Fe-Co-Sn compound Fe2CoSn in #216, interstitial F atom (F_i) / r2SCAN / ΔV_rel(F_i): 18.0 Å3 / Δμ_tot of the cell upon incorporation of a single F atom: 2.12 μB
Mo-Ga compound Mo8Ga41 in #148, interstitial F atom (F_i) / r2SCAN / ΔV_rel(F_i): 15.2 Å3 / Δμ_tot of the cell upon incorporation of a single F atom: 0.00 μB
MnP-type IrSi in Pnma, interstitial F / r2SCAN / ΔV_rel(F_i): 12.4 Å3 / Δμ_tot of the cell upon incorporation of a single F atom: 0.00 μB
orthorhombic MnGeN2, interstitial F atom (F_i) / r2SCAN / ΔV_rel(F_i): 7.0 Å3 / Δμ_tot of the cell upon incorporation of a single F atom: 1 μB
rhodarsenide (Rh2As), interstitial F atom (F_i) / r2SCAN / ΔV_rel(F_i): 19.7 Å3 / Δμ_tot of the cell upon incorporation of a single F atom: 0.00 μB
Ga2SiTe in I-42d, interstitial F / r2SCAN / ΔV_rel(F_i): 5.9 Å3 / Δμ_tot of the cell upon incorporation of a single F atom: 0.00 μB
MnCo10B3 (manganese cobalt boride) in #225, interstitial F atom (F_i) / r2SCAN / ΔV_rel(F_i): 6.3 Å3 / Δμ_tot of the cell upon incorporation of a single F atom: 0.27 μB
ordered InAs0.5P0.5 in #115, interstitial F atom (F_i) / r2SCAN+rVV10 / ΔV_rel(F_i): 2.5 Å3 / Δμ_tot of the cell upon incorporation of a single F atom: 0.00 μB
Hg2Cd2ZnTe5 in I-4m2, interstitial F / r2SCAN+rVV10 / ΔV_rel(F_i): 1.6 Å3 / Δμ_tot of the cell upon incorporation of a single F atom: 0.00 μB
LiTaO2 (lithium tantalum oxide) in #194, interstitial F atom (F_i) / r2SCAN / ΔV_rel(F_i): 18.9 Å3 / Δμ_tot of the cell upon incorporation of a single F atom: 0.00 μB
Al8Ge (aluminum germanide) in #139, interstitial F atom (F_i) / r2SCAN / ΔV_rel(F_i): 16.7 Å3 / Δμ_tot of the cell upon incorporation of a single F atom: 0.00 μB
GeAsTe2 in #123, interstitial F atom (F_i) / r2SCAN+rVV10 / ΔV_rel(F_i): 112.1 Å3 / Δμ_tot of the cell upon incorporation of a single F atom: 0.00 μB